Computed values

calcium hafnium platinum oxide (Ca₂HfPtO₆) [C2/m, no. 12] by PET-OMat-S (machine-learned potential) => bulk modulus B0 140 GPa
CuGeInSe₄ [I-4, no. 82], +1% biaxial strain parallel to (001) by r2SCAN => strain component in the direction normal to (001) -1.209 %